Calculated properties

Calculations on Cl segregated to the Σ75 (3 -4 0)/(2 -11 10) asymmetric grain boundary (52.2°) in fcc Cu (lowest-energy decoration found, 4.17 solute atoms per nm²) with GGA-PBEsol (remark: not checked against measurements; the solute changed the boundary's structure) yield a segregation energy from its most stable site in bulk Cu, mean per solute atom (negative if bound) of -1.73 eV.